Calculated properties

At the r²SCAN level, monoclinic Y5Pt2Ge5 [No. 12] shows a plasma frequency of 2.60 eV, a rms Fermi velocity of 4.24 ×10⁵ m/s, a resistivity times mean free path of 32.9 ×10⁻¹⁶ Ω m², a lowest plasma frequency of 1.64 eV, a highest plasma frequency of 3.08 eV and a resistivity times mean free path along best axis of 23.8 ×10⁻¹⁶ Ω m².
According to r²SCAN, trigonal La3Pt4In2Ge2 [No. 164] has a resistivity times mean free path along worst axis of 188 ×10⁻¹⁶ Ω m².
At the r²SCAN level, trigonal TlFePuO6 [No. 163] shows an energy above hull of 124 meV/atom, a cohesive energy of 4.77 eV/atom, a density of 8.55 g/cm³ and a formation energy with spin-orbit coupling of -1.799 eV/atom.
At the r²SCAN level, TaMnB3 [Cmcm] shows a states at the Fermi level per eV per atom of its element (Ta 5d) of 0.40, a states at the Fermi level per eV per atom of its element (Mn 3d) of 0.68 and a states at the Fermi level per eV per atom of its element (B 2p) of 0.065.
According to r²SCAN, CaMgPtSn [Cmc21] has a wavelength (dip in reflectance) of 520 nm and a reflectance (dip in reflectance) of 43 %.
At the r²SCAN level, cubic CaPt2In3 [No. 224] shows a states at Fermi level with spin-orbit coupling of 0.57 per eV per atom.
According to r²SCAN, rhombohedral Y3Zr3NbN8 [No. 166] has a plasma frequency of 4.32 eV, a rms Fermi velocity of 7.61 ×10⁵ m/s, a resistivity times mean free path of 20.0 ×10⁻¹⁶ Ω m², a lowest plasma frequency of 4.29 eV, a highest plasma frequency of 4.40 eV and a resistivity times mean free path along best axis of 19.0 ×10⁻¹⁶ Ω m².
At the r²SCAN level, orthorhombic LaNb2O6Cl [No. 62] shows a nearest neighbours (Nb–O) of 1.77 Å, a nearest neighbours (La–O) of 2.32 Å and a nearest neighbours (Nb–Cl) of 2.86 Å.
According to r2SCAN+rVV10, LiPb2InI6 [R3] has an electrons per atom (filled shells, Pb 6s) of 2.0, a band centre from the valence band top (filled shells, Pb 6s) of -7.70 eV, an electrons per atom (filled shells, Pb 6p) of 1.6, an electrons per atom (filled shells, In 5s) of 2.0, a band centre from the valence band top (filled shells, In 5s) of -2.72 eV and an electrons per atom (filled shells, In 5p) of 1.0.
At the r2SCAN+rVV10 level, BaRuSb2 [Cmcm] shows an interband ε2 (3 eV) of 5.9 and an interband ε2 (5 eV) of 8.8.
According to r2SCAN+U, monoclinic Fe8SiO12 [No. 11] has an electron density of states mass of 14 m_e, an effective density of conduction states at 300 K of 1.4e+21 per cm³, a distance to the next conduction band of its spin of 0.00 eV, a hole mass of 12 m_e, a hole density of states mass of 17 m_e and an effective density of valence states at 300 K of 1.8e+21 per cm³.
According to r2SCAN+rVV10, C10H3Br2Cl2IN2 [P1] has an elastic constant (C11) of 16.3 GPa, an elastic constant (C12) of 8.5 GPa, an elastic constant (C13) of 4.9 GPa, an elastic constant (C22) of 20.9 GPa, an elastic constant (C23) of 8.2 GPa and an elastic constant (C33) of 18.0 GPa.
At the r2SCAN+rVV10 shifted to the HSE06 gap level, triclinic C21H15NS2 [No. 2] shows a calculated onset above band gap of 0.10 eV, an onset of direct absorption at 10 per μm of 2.93 eV, a direct absorption at 589 nm of 0.00 per μm and an efficiency of an ideal solar cell 0.5 μm thick by direct absorption of 6.6 %.
According to r2SCAN + SOC, Cs2TiI2Cl4 [I4/mmm] has a valence spin splitting of 0.00 meV, a valence spin splitting coefficient α of 0.00 eV Å, a conduction spin splitting of 0.00 meV and a conduction spin splitting coefficient α of 0.00 eV Å.
At the r²SCAN level, Ca3O2(AsO4) [Cmc21] shows an electron density of states mass of 6.0 m_e, an effective density of conduction states at 300 K of 3.7e+20 per cm³, a distance to the next conduction band of its spin of 0.00 eV, a hole mass of 4.1 m_e, a hole density of states mass of 6.4 m_e and an effective density of valence states at 300 K of 4e+20 per cm³.
At the r²SCAN level, monoclinic Pa8ZrS17 [No. 12] shows a mean Bader basin volume (Pa) of 19.5 Å³, a mean Bader basin volume (Zr) of 12.4 Å³ and a mean Bader basin volume (S) of 25.1 Å³.
At the r²SCAN level, monoclinic Hf4FeNiP2 [No. 6] shows a log moment slope with log volume of 2.06 and a hydrostatic bulk modulus of 164 GPa.
At the r2SCAN+rVV10 level, monoclinic Sr2PbCdCl8 [No. 10] shows a field gradient Vzz (Sr) of 2.01 ×10²¹ V/m², a field gradient's asymmetry (Sr) of 0.43, a quadrupole coupling size (Sr) of 14.8 MHz, a highest NQR line (Sr) of 2.43 MHz, a field gradient Vzz (Pb) of 10.8 ×10²¹ V/m² and a field gradient's asymmetry (Pb) of 0.12.
According to r2SCAN+rVV10, monoclinic Sr3ZnBi [No. 12] has a bulk modulus of 24 GPa.
According to r²SCAN, cubic MnRuPtAl [No. 216] has a volume of 13.9 Å³/atom.
According to r2SCAN+rVV10, monoclinic Ba3AgO [No. 12] has a wavelength (dip in reflectance) of 500 nm and a reflectance (dip in reflectance) of 27 %.
According to r²SCAN, rhombohedral Ti5Pt2C3 [No. 166] has an interband ε2 (0.5 eV) of 66, an interband ε2 (0.75 eV) of 43, an interband ε2 (1 eV) of 27, an interband ε2 (1.25 eV) of 23, an interband ε2 (1.5 eV) of 20 and an interband ε2 (2 eV) of 22.
According to r2SCAN+rVV10, orthorhombic Ca2CdAsP [No. 36] has an electrons per atom (filled shells, Cd 4d) of 10, a band centre from the valence band top (filled shells, Cd 4d) of -8.72 eV, an electrons per atom (filled shells, As 4s) of 1.8, a band centre from the valence band top (filled shells, As 4s) of -10.11 eV, an electrons per atom (filled shells, As 4p) of 4.9 and a band centre from the valence band top (filled shells, As 4p) of -1.78 eV.
According to r²SCAN, La5B2O2N4 [C2/m] has a states at the Fermi level per eV per atom of its element (La 5d) of 0.39, a states at the Fermi level per eV per atom of its element (La 4f) of 0.081, a states at the Fermi level per eV per atom of its element (B 2p) of 0.089, a states at the Fermi level per eV per atom of its element (O 2p) of 0.034 and a states at the Fermi level per eV per atom of its element (N 2p) of 0.050.